Computed values

Q: What does anisotropic Eliashberg theory in r²SCAN give for Cu7Be6 [R-3m] (spin-orbit: if heavy)?
A: The anisotropic Eliashberg Tc (r2SCAN, with any spin-orbit correction) is 0.5 K.

Q: What does anisotropic Eliashberg theory in r²SCAN give for TiNb2 [P21/m] (spin-orbit: if heavy)?
A: The anisotropic Eliashberg Tc (r2SCAN, with any spin-orbit correction) is 13.6 K.

Q: What does anisotropic Eliashberg theory in r²SCAN give for ScNb5C6 [P-3m1] (spin-orbit: if heavy)?
A: The anisotropic Eliashberg Tc (r2SCAN, with any spin-orbit correction) is 12.3 K.

Task: estimate the anisotropic Eliashberg theory in r²SCAN result for 413 MAX phase AlTi4N3.
Answer: anisotropic Eliashberg Tc (r2SCAN, with any spin-orbit correction) 0.0 K

Task: estimate the anisotropic Eliashberg theory in r²SCAN result for BaMgZn4 [P6/mmm] (spin-orbit: if heavy).
Answer: anisotropic Eliashberg Tc (r2SCAN, with any spin-orbit correction) 0.5 K

Q: What does anisotropic Eliashberg theory in r²SCAN give for yttrium monocarbide [C2/m]?
A: The anisotropic Eliashberg Tc (r2SCAN, with any spin-orbit correction) is 4.1 K.

Task: estimate the anisotropic Eliashberg theory in r²SCAN result for Zr5Mo [C2/m] (spin-orbit: if heavy).
Answer: anisotropic Eliashberg Tc (r2SCAN, with any spin-orbit correction) 8.6 K

Q: What does anisotropic Eliashberg theory in r²SCAN give for TiNb6MoC8 [Fm-3m] (spin-orbit: if heavy)?
A: The anisotropic Eliashberg Tc (r2SCAN, with any spin-orbit correction) is 11.4 K.